Computed values

formula & symmetry & functional & density [g/cc] & electronic density of states at the Fermi level N(E$_F$) [per eV per atom] \\
\hline
NaLa7Ni8O16(O2)8 & P-1 & r2SCAN+U & 5.25 & 0.162 \\